According to r2SCAN meta-GGA, an O atom (bonded to 1 Ga and 2 Zn; to 1 Ga and 3 Zn without the defect; 3.53 Å from the defect) at interstitial H (charge -1; as a hydroxyl; nearest metals Ga at 2.3 Å, Ga at 2.4 Å, Zn at 2.6 Å, Zn at 2.6 Å and Zn at 2.6 Å) in a-InGaZnO (In:Ga:Zn = 2:1:1) (remark: not checked against measurements; a learned potential made the glass; it may ionize in a larger cell; metals trap two of the electrons, and in HSE06 such forms are almost never as stable as charge +1; without the cell's charged background, about 0.2 eV higher per unit of positive charge; with the core hole its sign may differ) has an O 1s BE shift (initial state only) vs. mean O BE of the defect-free film of 0.00 eV and an initial-state O 1s core-level binding energy shift relative to the same atom in the defect-free structure of 0.12 eV. According to r2SCAN meta-GGA, an O atom (bonded to 2 In and 1 Ga at 1.82 to 2.11 Å) in InGaZnO4 in the amorphous phase (quenched structure 7, no defects) (remark: such values missed their lab check; a learned potential made the glass) has a NQCC C_Q for ¹⁷O of 5.86 MHz and an asymmetry parameter of the nuclear quadrupole interaction of 0.38. According to r2SCAN+rVV10, a neutral Pb atom on Si's site in H-passivated Si(001)-2×1 (calculated in a cell of 2.36 square nanometers) (remark: its k-points omit Γ, so the gap may be too wide) has a computed gap of the thin slab with its surface states (with Pb in the sixth atomic layer) of 1.35 eV and a computed gap of the thin slab with its surface states (with Pb in the ninth atomic layer) of 1.34 eV. According to r2SCAN on r2SCAN+rVV10 geometries, intact adsorbed MeSH on bare CoSi2(111), ending in a Si-Co-Si trilayer (coverage 0.91 per nm²) has a work function with the adsorbate present of 4.45 eV. According to ωB97M-V/SMD//B3LYP-D4, the aqueous cleavage of the Al-N bond of Al(OH)2(H2O)-NHAl(OH)2(H2O) (a cluster model of AlN) by two HF (3 further explicit waters, etchant at 1 mol/L, its parts already together, a path on which the metal first binds the new group) (remark: this method missed its lab check; includes the metal's uptake of water; the metal may hold too few waters; forms with a further bridge, which can be much lower, were left out) has a relative Gibbs energy of the pre-reactive complex (25 °C, separated reactants as zero) of -17.1 kJ/mol, a first transition-state free energy with respect to infinitely separated reactants (aluminum–fluorine bond formation and hydrogen transfer, 25 °C) of 6.5 kJ/mol, a Gibbs energy change at 25 °C from the separated reactants to the first intermediate (bond uncleaved, metal bearing a new group other than water) of -55.0 kJ/mol, a G_rel(TS2) at 25 °C (Al–F bond making, isolated reactants = 0) of -23.7 kJ/mol, a ΔG(separated reactants → Int2) at 25 °C, with the bond still intact and a new ligand other than water on the metal of -101.5 kJ/mol and a product-complex free energy at 25 °C, referenced to the free reactants of -128.2 kJ/mol. At the HSE06 ΔSCF on r2SCAN+rVV10 geometries level, a C atom (in a molecule with no bond to the surface; bonded to 3 H and C) of intact adsorbed RuCpEt(CO)2 on a-SiO2 (4.1 OH/nm²) (adsorption density 0.69 nm⁻²) (remark: not checked against measurements; one small patch, and a learned potential made the glass; the surface is metastable, as it has a lower form) shows a core-level C 1s binding-energy shift (relative to C bonded to 3 H and C in gaseous RuCpEt(CO)2) of -0.41 eV. At the HSE06-D3(BJ)//r2SCAN+rVV10 level, the etch step (*Si)(*SiH)SiF2 + HF(g) + H2O(g) → (*SiH)SiF3 + *SiH + H2O(g) (HF breaking the Si-Si back bond, with H2O as the proton's relay; once the site has reacted with 1 HF) on Si(110), with one H on each top Si atom (1.25 nm² cell) (remark: r2SCAN+rVV10 missed its lab check on barriers) shows an activation barrier relative to the adsorbed reactants of 0.87 eV, a transition-state energy minus the sum of the isolated reactant energies of 0.06 eV, an energy barrier for the back reaction from the adsorbed product complex of 1.81 eV and an overall Ea (max. rise from any state to a later one, incl. desorption) of 0.87 eV. At the r2SCAN+rVV10 level, the band of the bend of OH bonded to two Al (mixed with the rock of CH3 bonded to Si; the 3rd highest in wavenumber of 3 such; 2 modes per cell) at the reacting site after the step O-H* + SiMe3Cl → O-SiMe3* + HCl on hydroxylated α-Al2O3(0001) with a bridging OH density of 15.3 nm⁻² (cell covering 1.4 square nanometres) (remark: not checked against measurements; the product may have lower forms) shows an absolute IR intensity A per cell (E-field perpendicular to the surface) of 5.4 km/mol. According to rev-vdW-DF2, an ordered monolayer of the thiol C11H24S (R-SH → RS* + ½ H2, R = undecyl) on (0001) face of bare cobalt (molecules packed at 3.81 per nm², 1 to a cell) (remark: not checked against measurements) has a monolayer formation energy per molecule from the uncoated substrate and the vapor (negative values favorable) of -2.56 eV, a ΔE_rxn per unit area (vs uncoated surface + gas, negative if exothermic) of -9.8 eV/nm² and a WF of the uncoated surface of 5.22 eV. At the HSE06 hybrid DFT level, interstitial-type Hf defect near the interface of a monoclinic HfO2(001) layer on non-crystalline SiO2 (distance to interface 2 = 1.1 Å, in a-SiO2, CN(O) = 5 at q = +4, CN(O) = 6 at q = -2) (remark: one site in one model; a metastable level; includes a wider rearrangement of the stack; the defect moves or rebonds away from this site; this method missed its lab check) shows a Fermi level above the monoclinic HfO2 VBM at which charge states +3 and +2 have equal formation energy of 2.47 eV, an E_CBM(monoclinic HfO2) − ε(+3/+2) of 3.21 eV, an ε(+3/+2) − E_VBM, a-SiO2 of 3.08 eV, a (+3/+2) charge transition level below the CBM of amorphous SiO2 of 4.39 eV, a Fermi level above the monoclinic HfO2 VBM at which charge states +2 and +1 have equal formation energy of 4.62 eV and an E_CBM(monoclinic HfO2) − ε(+2/+1) of 1.07 eV. At the PBEsol ΔSCF on r2SCAN+rVV10 geometries level, a C atom (bonded to O, and to 3 Mo of the surface) of intact adsorbed CO on clean (110) surface of molybdenum (adsorption density 0.89 nm⁻²) (remark: not checked against measurements) shows a ΔBE(C 1s) vs. C bonded to O in CO(g) (adsorbate-free surface work function Φ added) of -6.84 eV. At the harmonic transition-state theory on optB88-vdW//rev-vdW-DF2 level, CH3CHCH2(a) → CH3CHCH(a) + H(a) on the Ru(0001) facet (remark: the same calculation in rev-vdW-DF2 missed its lab check on barriers) shows a log10 of the forward rate coefficient in s⁻¹ at 200 °C of 11.1, a log10 of the forward rate coefficient in s⁻¹ at 300 °C of 11.5, a log10 of the forward rate coefficient in s⁻¹ at 400 °C of 11.7, a log10 of the site-normalized backward rate constant in s⁻¹ at unit coverages, 300 °C of 7.7 and a log10 of the reactive sticking probability at 300 °C of 0.0. According to B3LYP-D4/C-PCM with no outer waters, [MoCl4(H2O)2]- in aqueous media (S = 3/2 state in an octahedral environment) has a shortest molybdenum–chlorine bond length of 2.431 Å, a Mo–Cl bond length (max) of 2.463 Å and a d(Mo–OH2) of 2.231 Å. At the RPBE level, pseudomorphic Os on bare TaC(100) (remark: the same calculation in r2SCAN+rVV10 missed its lab check on wetting) shows a wetting energy per atom for monolayer 1 (relative to unstrained bulk metal, negative if wetting is favorable) of 1.70 eV, a formation energy per atom of monolayer 2 relative to the unstrained bulk metal of 0.41 eV, a formation energy per atom of monolayer 3 relative to the unstrained bulk metal of 0.72 eV, an excess surface energy of the monolayer-covered substrate over the bare substrate, bulk-metal reference of 2.75 J/m^2 and a mean adatom binding energy in the first ML, gas-phase atom reference (positive = bound) of 5.89 eV. At the ωB97M-V//ωB97X-D3(BJ) level, gaseous GeMe(NH2)2 (name: diamido(methyl)germanium) (remark: not checked against measurements) shows an ionization energy without geometry relaxation of 7.05 eV, a first adiabatic ionization energy of 5.85 eV, a vertical electron affinity of 0.59 eV, an adiabatic electron affinity of 1.40 eV and a first VDE of the corresponding monoanion of 2.25 eV. At the PBEsol (partly with r2SCAN force constants) + T-matrix and Boltzmann transport level, S_C in diamond (C) (net charge +1, 1 unpaired e⁻, 1E20 defects/cc, free-carrier scattering omitted) (remark: the same calculation in r2SCAN missed its lab check on dopants that give free carriers; leaves out scattering by the defect's spin or reorientation; from a small supercell, whose images affect the defect strongly; the force constants are rough) shows an average mass-only phonon-defect scattering rate at 4 THz of 0.14 ns⁻¹, an average mass-only phonon-defect scattering rate at 6 THz of 0.85 ns⁻¹, an average mass-only phonon-defect scattering rate at 8 THz of 3.6 ns⁻¹, an average mass-only phonon-defect scattering rate at 12 THz of 54 ns⁻¹, an average mass-only phonon-defect scattering rate at 16 THz of 120 ns⁻¹ and an average mass-only phonon-defect scattering rate at 24 THz of 63 ns⁻¹.